PET-OMat-S (machine-learned potential) gives Ce2RuFeSi2 (space group P-4m2, No. 115) a bulk modulus B0 of 77 GPa. rVV10 predicts that CdGeSe2 (space group P-6m2, No. 187) has a mean atomic volume of 32 Å³/atom.